- C₈H₃BrO₄Zn (P2₁/c, no. 14): r2SCAN+rVV10 single-crystal elastic constant C11 26.9 GPa, single-crystal elastic constant C12 15.2 GPa, single-crystal elastic constant C13 11.1 GPa, single-crystal elastic constant C22 30.2 GPa, single-crystal elastic constant C23 9.2 GPa, single-crystal elastic constant C33 18.4 GPa
- IrPbF₇ (P1̄, no. 2): r2SCAN+rVV10 n(Pb 6s) per atom summed over filled states 1.9, occupied Pb 6s band center relative to the valence band maximum -5.03 eV, n(Pb 6p) per atom summed over filled states 0.6, occupied Pb 6p band center relative to the valence band maximum -3.90 eV, n(Ir 5d) per atom summed over filled states 6.0, occupied Ir 5d band center relative to the valence band maximum -4.73 eV
- La₆Sb₂Te₃Se (C2/m, no. 12): r2SCAN+rVV10 resistivity–mean free path product along the worst axis 32.4 ×10⁻¹⁶ Ω m²
- InIrCu₂ (P4/mmm, no. 123): DFT (r2SCAN) ΔEf -0.05 eV atom⁻¹
- CaNb2F11 (Ibam): DFT (r2SCAN) density of states at the Fermi level 0.084 per eV per atom
- BiSbAs (C2/m): r2SCAN+rVV10 density of states at the Fermi level 0.11 per eV per atom
- C22H20Mn2N4O12P2 (P-1): r2SCAN+rVV10 shifted to the HSE06 gap direct optical absorption onset E_onset at 1 μm⁻¹ 3.14 eV, calculated excess of the optical onset over the energy gap 0.11 eV, direct optical absorption onset E_onset at 10 μm⁻¹ 5.02 eV, direct-transition absorption coefficient α(589 nm) 0.00 per μm, limiting efficiency of a 0.5-micrometre-thick solar cell based on the direct absorption spectrum 1.6 %
- Ga₂MgSr₃ (P4/mmm, no. 123): DFT (r2SCAN) bare intraband plasma frequency ħω_p 4.37 eV, smallest principal Drude plasma energy ħω_p 3.80 eV, lowest plasmon energy 10.27 eV, Q_LSP (−ε′/ε″) at 633 nm 0.82, solar absorptance αs (opaque) 32 %, visible light transmittance of a 10 nm film 40 %
- Y2ScZnN (P4/mmm): DFT (r2SCAN) N quadrupolar coupling magnitude 0.332 MHz, highest NQR transition frequency for N 0.249 MHz
- Li4BiGaO6 (C2): DFT (r2SCAN) me* 0.64 m0
- Cu₂Ca₃Si₃ (Cmcm, no. 63): DFT (r2SCAN) imaginary part of the interband dielectric function at 3 eV 8.4, imaginary part of the interband dielectric function at 5 eV 7.0
- CuNiLa₂Si₄ (Amm2, no. 38): DFT (r2SCAN) ΔEf -0.75 eV atom⁻¹
- La3AlGe3 (Imm2): DFT (r2SCAN) density of states at the Fermi level 0.46 per eV per atom
- Co₂NbScSb₂ (Pmn2₁, no. 31): DFT (r2SCAN) G 85.0 GPa, elastic modulus (E) 213 GPa, negative ratio of transverse to axial strain 0.25, density 7.75 g/cm³, bulk modulus B 142 GPa, universal elastic anisotropy index 0.12
- AuMg₂ (Pnma, no. 62): DFT (r2SCAN) imaginary part of the interband dielectric function at 0.5 eV 84, imaginary part of the interband dielectric function at 0.75 eV 52, imaginary part of the interband dielectric function at 1 eV 38, imaginary part of the interband dielectric function at 1.25 eV 30, imaginary part of the interband dielectric function at 1.5 eV 18, imaginary part of the interband dielectric function at 2 eV 12
- Sc6Ag5Bi (Immm): DFT (r2SCAN) density of states at the Fermi level with spin-orbit coupling 0.77 per eV per atom
- In₂La₄C (I4₁/amd, no. 141): DFT (r2SCAN) Vzz(In) -11.4 ×10²¹ V/m², quadrupole asymmetry parameter for indium 0.52, In quadrupolar coupling magnitude 213 MHz, highest NQR transition frequency for In 34.7 MHz, Vzz(C) -0.04 ×10²¹ V/m²
- HfPtAl2 (Cmcm): DFT (r2SCAN) volume-normalized absorption cross section of a small nanosphere in water (400–700 nm) 15 μm²/μm³, volume-normalized absorption cross section of a small nanosphere in water (700–1350 nm) 4.4 μm²/μm³
- C₉H₁₃N₅S₂ (P1̄, no. 2): hybrid DFT (HSE06) calculated VBM–CBM gap 3.85 eV
- Cu₂Pd₆Sb (C2/m, no. 12): DFT (r2SCAN) n(Pd 4d) per atom summed over filled states 9.4, normalized first moment of the occupied Pd 4d projected density of states about EF -2.82 eV, n(Cu 3d) per atom summed over filled states 9.8, normalized first moment of the occupied Cu 3d projected density of states about EF -2.29 eV, n(Sb 5s) per atom summed over filled states 1.5, normalized first moment of the occupied Sb 5s projected density of states about EF -10.66 eV
- Al₃Ga₄AgBa₂ (P4̄m2, no. 115): DFT (r2SCAN) density of states at the Fermi level 0.35 per eV per atom
- GaPt₃Ba₂ (Pmm2, no. 25): DFT (r2SCAN) CIE L* 71, CIE 1976 a* coordinate -2, b* -1, chroma in the CIE L*a*b* colour space 2
- Al₂Cs₂Si₃O₁₀ (Fdd2, no. 43): DFT (r2SCAN) single-crystal elastic constant C44 20.9 GPa, single-crystal elastic constant C55 18.3 GPa, single-crystal elastic constant C66 41.5 GPa
- CuV4Se8 (F-43m): DFT (r2SCAN) Drude plasma frequency 1.91 eV, rms Fermi velocity ⟨v_F²⟩^(1/2) 2.16 ×10⁵ m/s, ρ0 × λ 36.0 ×10⁻¹⁶ Ω m², degree of transport spin polarisation -45 %
- MgIr2Sn (P4/mmm): DFT (r2SCAN) single-crystal elastic constant C11 301 GPa, single-crystal elastic constant C12 115 GPa, single-crystal elastic constant C13 170 GPa, single-crystal elastic constant C33 218 GPa, single-crystal elastic constant C44 101 GPa, single-crystal elastic constant C66 117 GPa
- Na₂(HPO₃F)₂·5H₂O (C2/c, no. 15): r2SCAN+rVV10 ⟨V_Bader⟩(Na) 8.2 Å³, ⟨V_Bader⟩(H) 1.8 Å³, ⟨V_Bader⟩(P) 2.9 Å³, ⟨V_Bader⟩(O) 18.6 Å³, ⟨V_Bader⟩(F) 16.8 Å³
- MnSn2TaO8 (Cmmm): r2SCAN+U cell volume per atom 11.6 Å3/atom
- Zn₂PdTi₂ (Cmmm, no. 65): DFT (r2SCAN) ΔEf -0.35 eV atom⁻¹
- PbNaK₂F₆ (P2₁/c, no. 14): DFT (r2SCAN) ⟨V_Bader⟩(K) 19.7 Å³, ⟨V_Bader⟩(Na) 8.0 Å³, ⟨V_Bader⟩(Pb) 16.8 Å³, ⟨V_Bader⟩(F) 17.3 Å³
- ZrBa₆O₈ (Fm3̄m, no. 225): DFT (r2SCAN) single-crystal elastic constant C11 138 GPa, single-crystal elastic constant C12 51.0 GPa, single-crystal elastic constant C44 40.3 GPa
- V₂TaC₂ (R3̄m, no. 166): DFT (r2SCAN) 5d-projected local density of states at the Fermi level per eV per tantalum atom 0.25, 3d-projected local density of states at the Fermi level per eV per vanadium atom 0.95, 2p-projected local density of states at the Fermi level per eV per carbon atom 0.10
- Pt₅Y₃ (Cmcm, no. 63): DFT (r2SCAN) ⟨V_Bader⟩(Y) 13.8 Å³, ⟨V_Bader⟩(Pt) 23.2 Å³